Crystal  Symmetry  System  Functional  Remark  Result
N on O's site in amorphous Ga-Zn oxide (Ga:Zn = 1:1)  -  charge -1, as a nitride ion, with N bonded to Ga at 1.86 Å, Zn at 1.89 Å, Zn at 1.90 Å, Zn at 1.94 Å  r²SCAN  a learned potential made the glass  highest defect-mode frequency in the harmonic, fixed-host approximation 701 1/cm; Bader charge on that N atom -1.55 e
the gas-phase dissociation Rh(iPr-amd)(CO)⁺ → Rh(iPr-amd) + CO⁺  -  iPr-amd: N,N'-diisopropylacetamidinato  ωB97M-V//ωB97X-D3(BJ)  not checked against measurements; a ground state's spin is unsure; spin-contaminated  E_diss at 0 K 9.66 eV
gas-phase dissociative ionization e⁻ + TiMeCl2 → TiMeCl⁺ + Cl + 2 e⁻  -  -  ωB97M-V//ωB97X-D3(BJ)  not checked against measurements  thermodynamic energy threshold E_thr at 0 K 12.08 eV
freestanding anatase (I41/amd) TiO2 (100) slab with 8 cation layers  -  double-sided adsorption, 4 HCl per side per (2×1) cell of 72 Å²  r²SCAN on r²SCAN+rVV10 geometries  not checked against measurements; these methods wrongly put other TiO2 phases below rutile  formation energy from bulk rutile (P42/mnm) and free HCl molecules at 0 K -99.8 meV per cation; excess energy of the underlying bulk polymorph over bulk rutile (P42/mnm) -42.5 meV per cation
adsorbate-free Ru (0001) facet  -  Si atom (bonded to N and 3 C) of intact adsorbed SiMe3(NEt2), adsorbate coverage of 0.99 per nm²  r²SCAN ΔSCF on r²SCAN+rVV10 geometries  not checked against measurements; the hole is probably overscreened in this small cell  core-level Si 2p3/2 binding-energy shift (relative to Si bonded to N and 3 C in gaseous SiMe3(NEt2), after adding the adsorbate-free surface's work function) 0.42 eV; final-state (screening) part of the Si 2p3/2 shift (relative to Si bonded to N and 3 C in gaseous SiMe3(NEt2), after adding the adsorbate-free surface's work function) -1.79 eV
clean In2O3(111) (bixbyite, space group Ia-3)  -  surface O atom (bonded to 3 In; 0.4 Å below the surface's top heavy atom; one of 3 alike)  HSE06 ΔSCF on r²SCAN+rVV10 geometries  -  O 1s photoelectron peak position on a vacuum-referenced binding-energy scale calibrated with one experimental line 534.45 eV; O 1s binding energy shift relative to the substrate peak -0.45 eV
gas-phase ligand exchange between Ni(CH2CHCH2)2 and SiH2Cl2 to form Ni(CH2CHCH2)Cl and SiH2ClCH2CHCH2  -  -  transition-state theory with Eckart tunneling on ωB97M-V//ωB97X-D3(BJ)  not checked against measurements  log10 of the per-collision reaction probability at 100 °C in the high-pressure limit -16.4; log10 of the per-collision reaction probability at 200 °C in the high-pressure limit -14.2; log10 of the per-collision reaction probability at 300 °C in the high-pressure limit -12.7; log10 of the per-collision reaction probability at 400 °C in the high-pressure limit -11.7
amorphous WO3 with 4.1 OH/nm² (model of the native oxide on W)  -  reaction [C5H13O2Si]* + Ru(tmm)(CO)3 → [C5H13O2Si]Ru(tmm)(CO)2* + CO (Ru(tmm)(CO)3 = tricarbonyl(trimethylenemethane)ruthenium) at a full inhibitor layer of trimethoxy(propyl)silane (bound by Si(nPr)(OMe)3 + H* → SiC5H13O2* + CH4O; 2.0 per nm²), 1.46 nm² surface unit cell  r²SCAN+rVV10  an unconfirmed saddle; one patch of a glass that a learned potential made  reacting Ru-O distance at the transition state 2.67 angstrom; reacting Ru-C distance at the transition state 2.70 angstrom
Al-terminated CsCl-type NiAl(100) roughened by 0.25 monolayer of its own atoms on random lattice sites  -  2 structures sampled and averaged, surface repeat unit of 131 Å²  r²SCAN  not checked against measurements  share of surface-reflected electrons that conserve k∥ 0.19; interband reflection fraction for electrons 0.16
interstitial H in amorphous In-Ga-Zn oxide (In:Ga:Zn = 2:3:1)  -  mean over 4 sites with 1 In + 1 Ga + 1 Zn around the hydroxyl's O, Fermi level at the conduction band minimum, against ½H2  HSE06  a learned potential made the glass; not checked against measurements  energy required to form the defect in charge state +1 -0.82 eV
methylated amorphous SiO2 with 2.8 Si-CH3/nm² and 1.4 OH/nm² (model of SiOCH)  -  butanal adsorbed, 1.45 nm² supercell, gas pressure 10 Pa  transition-state theory on optB88-vdW//r²SCAN+rVV10  not checked against measurements; one patch of a glass that a learned potential made; the slab may have a lower form  log10 of the equilibrium fractional coverage of the molecular (non-dissociated) precursor state at 250 °C, ignoring its reactions -4.3
gas-phase dissociative electron attachment e⁻ + AlMe(NHtBu) → AlMe + NHtBu⁻  -  -  B2GP-PLYP-D3(BJ)//ωB97X-D3(BJ)  not checked against measurements  thermodynamic energy threshold E_thr at 0 K 2.03 eV
monoclinic HfO2  P2_1/c  Se_O defect, 4-fold Hf-coordinated O site, mean distance 2.20 Å, total magnetic moment 1 μB for q = +5 and 0 μB for q = +4  r²SCAN  it has rearranged away from the named sites; one charge is never the lowest (negative U); an unsure charge correction; one charge would lose its carrier to a band; from an extrapolated curve; such values missed their lab check  Franck–Condon shift dFC in charge state +5, from the geometry of charge state +4 0.61 eV; Huang–Rhys factor for lattice relaxation after the charge-state change +4 → +5, evaluated in charge state +5 17
Si2N2O (amorphous)  -  reaction Si-N + H2O → Si-OH + H-N of one molecule with one Si-N bond, single reaction site picked for a low TS: breaking bond 1.79 Å, first shell of attacked Si 4 N, first shell of leaving N 3 Si, angles to the bond at leaving atom 93° and 156°  transition-state theory on r²SCAN+rVV10  not checked against measurements; a learned potential made the glass; no tunnelling or back reaction  log₁₀(k0/s⁻¹) at 900 °C, with the zero-point term absorbed into the prefactor k0 12.7
gas-phase dissociative electron attachment e⁻ + BCl2(NEtMe) → BCl2 + NEtMe⁻  -  -  ωB97M-V//ωB97X-D3(BJ)  not checked against measurements  thermodynamic energy threshold E_thr at 0 K 4.83 eV
C  Fd-3m  Se_C defect, charge state +2, free-carrier scattering neglected  PBEsol (partly with r²SCAN force constants) + T-matrix and Boltzmann transport  the same calculation in r2SCAN missed its lab check on dopants that give free carriers; from a small supercell, whose images affect the defect strongly  lattice thermal conductivity at room temperature for a defect concentration of 1 × 10¹⁷ cm⁻³ 2290 W/mK; phononic thermal conductivity at room temperature with 1 × 10¹⁸ defects per cubic centimeter 2130 W/mK; phonon contribution to the thermal conductivity at room temperature with 1 × 10¹⁹ defects per cm³ 1510 W/mK; lattice thermal conductivity (LTC) with 1 × 10^20 defects/cm^3 at room temperature 580 W/mK
gas-phase dissociative electron attachment e⁻ + OsMe2 → OsMe + CH3⁻  -  -  r²SCAN-D4//ωB97X-D3(BJ)  not checked against measurements  thermodynamic energy threshold E_thr at 0 K 2.84 eV
the reaction SiCl2I* → SiClI* + Cl* on Si-terminated ZrSi2(021) (axes c < a < b)  -  -  harmonic transition-state theory on optB88-vdW//rev-vdW-DF2  the same calculation in rev-vdW-DF2 missed its lab check on barriers; the barrier may be too low, as DFT didn't follow the whole path  lg(k_fwd/s⁻¹) at 200 °C 9.2; lg(k_fwd/s⁻¹) at 300 °C 9.7; lg(k_fwd/s⁻¹) at 400 °C 10.1; log10 of the backward rate constant in site⁻¹ s⁻¹ at 300 °C and unit coverages 4.0
vacant O site with nitrogen introduced, located close to where amorphous Al2O3 meets the (001) face of bixbyite In2O3  -  in the amorphous Al2O3, 5.2 Å away from interface 1  r²SCAN  one site in one model; shallow levels aren't counted; the passivant doesn't stay bonded at the defect; includes a wider rearrangement of the stack  most stable charge state for EF at the bixbyite In2O3 VBM 4 e; net charge of the most stable defect state when EF coincides with EC of bixbyite In2O3 0.00 e
the gas-phase dissociation WF5(OEt)⁻ → WF4(OEt)⁻ + F  -  -  ωB97M-V//ωB97X-D3(BJ)  not checked against measurements  E_diss at 0 K 5.63 eV
LiPt  P-6m2  r2SCAN structure  HSE06 + Boltzmann transport with a constant mean free path  the same calculation in r2SCAN missed its lab check; the mean Hall coefficient's sign depends on the scattering that is assumed; so anisotropic that a polycrystal's value can lie far from the mean  normal Hall coefficient at 295 K (low field along a, negative for n-type conduction) -1.60 ×10⁻¹⁰ m³/C; normal Hall coefficient at 295 K in a weak magnetic field parallel to c (negative for n-type conduction) 1.16 ×10⁻¹⁰ m³/C; orientationally averaged weak-field ordinary Hall coefficient at 295 K -0.681 ×10⁻¹⁰ m³/C
adsorbate-free Cu (111) facet  -  O atom (in NO; bonded to N) of reacted FNO (split into F (on Cu) and NO (on Cu)), adsorbate coverage of 1.14 per nm²  r²SCAN on r²SCAN+rVV10 geometries  other products may be lower  ground-state Bader charge of O -0.41 e; final-state Bader charge of O, including the core-hole charge -0.46 e; Bader electrons gained by the adsorbate upon core-hole creation (overestimates the charge transfer) 1.09
TiN(111), with a full layer of NH in the places of the next N  -  reaction N-H* + MoO2Cl2 → N-MoOCl2(OH)*, 0.93 nm² cell  RPBE//r²SCAN+rVV10  r2SCAN+rVV10 missed its lab check on barriers; crowded by its periodic images; the adsorbed molecule is an ion  activation energy Ea referenced to the adsorbed state 0.92 eV
dissociative attachment reaction e⁻ + [CuH]2(g) → CuH⁻(g) + CuH(g)  -  -  B2GP-PLYP-D3(BJ)//ωB97X-D3(BJ)  not checked against measurements  thermodynamic energy threshold E_thr at 0 K 1.00 eV